We ran r2SCAN+rVV10 on rutile-type TiO2 with 2 Al and 1 Mo substituted on the Ti sublattice per 8-formula-unit cell (Imm2 symmetry, lowest in energy of the configurations tested, relaxed at zero stress) (remark: not checked against measurements; another form of the cell is lower in this method; functionals give different space groups) and found that its largest displacement of Ti from its ideal site is 0.15 Å and its largest displacement of Al from its ideal site is 0.03 Å.